low-density amorphous structure of InGaZnO₄ at 4.75 grams per cubic centimetre, O atom (bonded to 2 In, 1 Ga and 1 Zn; 3.03 Å from the defect) at an O vacancy (charge 0; the missing O was bonded to 2 In and 1 Ga; nearest metals Ga at 1.9 Å, In at 1.9 Å, In at 2.4 Å, Zn at 3.3 Å and Zn at 3.4 Å)
functional: r2SCAN meta-GGA
remark: not checked against measurements; a learned potential made the glass; the structure isn't a minimum in HSE06; with the core hole its sign may differ
initial-state O 1s core-level binding energy shift relative to the O average in the defect-free film: 0.34 eV
initial-state contribution to the O 1s binding energy shift, referenced to the same atom with no defect present: -0.03 eV

amorphous HfO₂ film surface with an areal OH density of 6.7/nm², reaction O-H* + HfCp(NMe2)3 → O-Hf(C5H5)(NMe2)2* + HNMe2 (HfCp(NMe2)3 = (cyclopentadienyl)tris(dimethylamido)hafnium) at a full inhibitor layer of (dimethylamino)trimethylsilane (bound by SiMe3(NMe2) + H* → SiC3H9* + C2H7N; 2.5 per nm²), 1.19 nm² supercell, gas pressure 10 Pa
functional: transition-state theory on optB88-vdW//r2SCAN+rVV10
remark: not checked against measurements; a surface atom is drawn up, over an unknown barrier; an unconfirmed saddle; one patch of a glass that a learned potential made; other bonds change too; the separated products may be too high; with estimated vibrations
log10(r_net / s⁻¹) per site at 150 °C, competing reactions neglected: -18.3
log10(r_net / s⁻¹) per site at 250 °C, competing reactions neglected: -16.2
log10(r_net / s⁻¹) per site at 350 °C, competing reactions neglected: -14.7

gas-phase reaction Ti(OMe)4(NH2Me) → Ti(OMe)4 + MeNH2
functional: a collision-limit estimate on ωB97M(2)//PBE0-D3(BJ)
remark: not checked against measurements; at the collision or kT/h limit
maximum possible log10 k∞ at 300 °C, k∞ in s⁻¹: 13.1

reaction MoO2Cl2* + Si* → MoO2Cl* + SiCl* on Si-terminated tetragonal MoSi2(112) precovered with 16.9 Si per nm², 1.24 nm² of surface per periodic cell
functional: r2SCAN+rVV10//rev-vdW-DF2
remark: the same calculation in rev-vdW-DF2 missed its lab check on clean surfaces' barriers; the surface itself rearranges; the layer rearranges into a lower form than its reference; the layer has a lower arrangement that the search missed; the barrier may be too low, as DFT didn't follow the whole path; DFT didn't follow the whole path
Ea relative to separately adsorbed reactants: 0.04 eV

tetragonal hafnium(IV) silicate (HfSiO₄) (space group I4₁/amd, #141), vacancy–H complex (V_{O}–Hᵢ), charge 0, spin 1/2, about Cs symmetry, nucleus: Si with 4 O at 1.62 to 1.63 Å, 3.6 Å from the atom with the most spin
functional: r2SCAN on HSE06 geometries
remark: this charge is never the stable one; the isotropic part lacks core polarization
isotropic hyperfine constant a(²⁹Si): -49.5 MHz
b(²⁹Si) (A∥ = a + 2b): -1.08 MHz

CH₃C(CH₂)(CH₃)N adsorbed on the Si-terminated TaSi₂(101̄2) surface
functional: optB88-vdW//rev-vdW-DF2
remark: the same calculation in rev-vdW-DF2 missed its lab check
formation energy relative to CH₄(g), NH₃(g) and H₂(g): 1.45 eV

tetragonal lead titanium oxide, Sn incorporated on the Pb sublattice
functional: r2SCAN meta-GGA
net atomic charge of Sn from Bader analysis, defect charge state +2: 2.54 e
net atomic charge of Sn from Bader analysis, defect charge state 0: 1.47 e

wurtzite AlN with Ca on 16.7% of the cation sites and Hf on 16.7% of the cation sites, (0001) film at +2% biaxial strain, one quasi-random Al32Ca8Hf8N48 cell
functional: r2SCAN+rVV10
mean Z* of N normal to the c axis: -2.70 e
mean c-axis Born effective charge of N: -2.88 e

diamond-cubic germanium, interstitial C atom, net magnetization 1 μB (q = +1), 0 μB (q = 0)
functional: r2SCAN meta-GGA
remark: the spin is unsure
generalized coordinate change ΔQ, charge states +1/0: 2.45 amu^½ Å
max. atomic displacement, +1/0: 0.39 Å

zinc-blende ZnS(110), with one H2S for each top Zn, a third of them split into SH and H, band of the S-H stretch of SH2 bonded to Zn (the 3rd highest in wavenumber of 6 such; one mode per cell), 1.2 nm² cell
functional: r2SCAN+rVV10
remark: not checked against measurements
infrared intensity per cell for polarization perpendicular to the surface: 27 km/mol

reaction AlCpCl2* → AlCpCl* + Cl* on Al-terminated RuAl(100)
functional: harmonic transition-state theory on optB88-vdW//rev-vdW-DF2
remark: the same calculation in rev-vdW-DF2 missed its lab check on barriers
log10 of the rate constant of the forward reaction in s⁻¹ at 200 °C: 8.2
log10 of the rate constant of the forward reaction in s⁻¹ at 300 °C: 9.0
log10 of the rate constant of the forward reaction in s⁻¹ at 400 °C: 9.5
300 °C reverse rate constant per site at unit coverages, log10(k/s⁻¹): 12.1
log10 of the reaction probability per incident gas molecule at 300 °C: 0.0

amorphous Ga-Zn oxide (Ga:Zn = 1:5), O atom (neighbours Zn at 1.92 Å (which has 4 O), Zn at 1.95 Å (4 O), Zn at 1.96 Å (4 O), Zn at 2.10 Å (3 O); 2.55 Å from the defect) at interstitial H (charge -1; as H on metal; nearest metals Zn at 1.7 Å, Zn at 2.0 Å, Zn at 2.2 Å, Zn at 3.0 Å and Ga at 3.2 Å)
functional: r2SCAN meta-GGA
remark: such values missed their lab check; a learned potential made the glass; usually not the lowest form at this charge
¹⁷O quadrupolar coupling constant C_Q: -2.36 MHz
asymmetry parameter of the nuclear quadrupole interaction: 0.85

hexagonal zirconium boride (ZrB₂) (space group P6/mmm, #191), [0001](112̄0) slip, glide plane in the 1.58 Å interlayer gap
functional: PBEsol on r2SCAN geometries
remark: not checked against measurements
unstable stacking fault energy γ_usf with in-plane relaxation also allowed: 3576 mJ/m²

SiHBr + Cl⁻ channel of DEA to gaseous SiHClBr
functional: r2SCAN-D4//ωB97X-D3(BJ)
remark: not checked against measurements
minimum energy thermochemically required for the reaction at 0 K: 0.08 eV

HBr adsorbed on bare Ta(110), coverage 0.81 per nm², intact
functional: r2SCAN+rVV10
remark: at best metastable, as a reacted form is lower in r2SCAN+rVV10
total Bader charge summed over the adsorbate atoms, net of nuclear charge: -0.04 e
Δφ upon adsorption: -0.54 eV

gaseous WF5(OiPr), name: pentafluoro(isopropoxo)tungsten
functional: ωB97M-V without VV10//ωB97X-D3(BJ)
remark: not checked against measurements
mean static electronic polarizability volume α′: 13.5 Å^3